## hexagonal Ge1 Sb3 Zr5 in P6₃/mcm, No. 193
DFT-r2SCAN results
CIE L*: 76
CIE 1976 a* coordinate: 3
CIELAB yellow-blue coordinate b*: 6
C*ab: 7